| formula | symmetry | case | theory | ionization potential [eV] |
|---|---|---|---|---|
| AgSbS2 | P4mm | (100) surface plane, film thickness 8.2 Å | PBEsol | 4.85 |
| HgCdOSe | Pca21 | (100) surface plane, film thickness 16.7 Å | PBEsol | 5.41 |
| ZrAg2Sr2S5 | C2/m | (010) surface plane, film thickness 5.8 Å | HSE06 | 5.18 |
| W2Ta2O11 | R-3m | sheet, 2-layer slab | HISS | 10.82 |
| Hg3SnSe4 | I-42m | (100) surface plane, film thickness 6.3 Å | HSE06 | 6.12 |
| Cr2CaSrO8 | I-4m2 | (100) surface plane, film thickness 7.4 Å | HSEsol | 8.41 |
| Sn2STe | Pmc21 | (010) surface plane, film thickness 9.2 Å | r2SCAN | 5.09 |
| ReCsCl6 | R-3 | (11-20) surface plane, film thickness 4.7 Å | r2SCAN | 6.53 |